According to r2SCAN+rVV10, Sn2LiCs (P1) has a density of 4.51 g/cm³, an energy above competing phases of 50 meV/atom and a cohesive energy of 2.69 eV/atom.

According to r2SCAN, ZnIrZr (Cmcm) has a density of 11.33 g/cm³, an energy above competing phases of -118 meV/atom, a cohesive energy of 5.57 eV/atom and a states at Fermi level of 0.37 per eV per atom.

At the r2SCAN+rVV10 level, GeSi8C9 (I-4m2) shows a density of 3.57 g/cm³, an energy above competing phases of 40 meV/atom and a cohesive energy of 6.47 eV/atom.

At the r2SCAN level, Hf7SnO16 (P1) shows a density of 9.70 g/cm³, an energy above competing phases of 21 meV/atom and a cohesive energy of 7.42 eV/atom.

According to r2SCAN, Sc2Ba3O6 (R-3c) has a density of 5.60 g/cm³, an energy above competing phases of 10 meV/atom and a cohesive energy of 6.15 eV/atom.

According to r2SCAN, NbBiK2O6 (Fm-3m) has a density of 5.84 g/cm³, an energy above competing phases of 30 meV/atom and a cohesive energy of 4.75 eV/atom.

At the r2SCAN level, Pt2Y2O7 (Fd-3m) shows a density of 8.55 g/cm³, an energy above competing phases of -120 meV/atom and a cohesive energy of 5.84 eV/atom.

According to r2SCAN+U, Co2F5 (C2/c) has a density of 4.21 g/cm³.